{"compound": "low-density amorphous InGaZnO₄ (4.75 g/cm³)", "system": "Ga atom (neighbours O at 1.82, 1.86, 1.87 and 1.89 Å; nearest metal In at 2.96 Å; 2.83 Å from the defect) at interstitial H (charge +1; as a hydroxyl; nearest metals In at 2.6 Å, In at 2.6 Å, Ga at 2.8 Å, Zn at 3.4 Å and In at 3.5 Å)", "method": "HSE06 on r2SCAN geometries", "remark": "such values missed their lab check; a learned potential made the glass", "C_Q(⁷¹Ga) [MHz]": -21.2, "quadrupolar asymmetry parameter ηQ": 0.78}